{"compound": "Si(100)-(2×1), with one H on each dimer atom", "system": "reaction Si-H* + Si2Cl6 → Si-Cl* + SiH(SiCl3)Cl2 (ligand's swap with surface hydrogen; SiCl3 = trichlorosilyl), 1.18 nm² cell", "method": "r2SCAN+rVV10", "remark": "not checked against measurements", "adsorption energy before reaction (negative if bound) [eV]": -0.50, "reaction energy (from the separated reactants to the separated products) [eV]": 0.03, "reaction energy (from the separated reactants to the adsorbed products, before desorption) [eV]": -0.37, "desorption energy of the gaseous product [eV]": 0.41}
{"compound": "a-SiO₂ with 4.1 F/nm²", "system": "ligand transfer F* + AlCl(CH3)2 → Cl* + AlF(CH3)2, which hands Cl to a top Si atom (originally bonded to 3 O and 1 F), surface unit cell of 1.45 nm²", "method": "HSE06-D3(BJ)//r2SCAN+rVV10", "remark": "not checked against measurements; one patch of a glass that a learned potential made", "adsorption energy before reaction (negative if bound) [eV]": -0.83, "reaction energy (from the separated reactants to the separated products) [eV]": 0.32}